First-principles data

[DFT-r2SCAN] a-InGaZnO (In:Ga:Zn = 10:1:1), In atom (bonded to 5 O; 3.00 Å from the defect) at an O vacancy holding one H (charge -1; as H on metal; the missing O was bonded to 3 In; nearest metals In at 1.8 Å, In at 2.2 Å, In at 2.2 Å, In at 2.9 Å and In at 3.6 Å) (remark: not checked against measurements; a learned potential made the glass; it may ionize in a larger cell; metals trap two of the electrons, and in HSE06 such forms are almost never as stable as charge +1; without the cell's charged background, about 0.2 eV higher per unit of positive charge; with the core hole its sign may differ): In 1s binding energy shift without final-state effects, relative to the In average in the defect-free film = -0.13 eV, initial-state ΔBE(In 1s) vs. the same atom without the defect = -0.16 eV